Simulation summary

## NbWCo6 in P-3m1, on the lattice of NbWIr6
r²SCAN results
electronic DOS in a window of about ±0.4 eV centered on the Fermi energy: 1.310 states/eV per atom
spin polarization near EF: -27.81 %
maximum site-projected spin moment: 1.578 μB